Computed values

compound, symmetry, method, net magnetic moment [μB per atom]
Ba2CaWO6, Fm-3m, r²SCAN+U, 0.00
KNaAs2Te2O12, #3, r²SCAN+rVV10, 0.00
Co2O(SeO4)Cl, P21/m, r²SCAN+U, 0.00
Ge2O3(OH)Cl, #1, r²SCAN+D4, 0.00
silver tantalum fluoride (AgTa2F12), #2, PBE, 0.07
potassium vanadium selenide (KV5Se8), #12, PBEsol, 0.00
barium strontium iron oxide (BaSrFe2O5), #5, r²SCAN+rVV10, 0.00
rubidium manganese chromium oxide (RbMn3CrO8), #166, r²SCAN+rVV10, 0.00
CsBiP2S6, #7, r²SCAN+rVV10, 0.00
AgMo6Te6, C2/m, PBE, 0.00
iron sulfide (FeS), #150, r2SCAN, 0.00
cesium beryllium manganese telluride (Cs2BeMn2Te4), #72, r²SCAN+rVV10, 0.00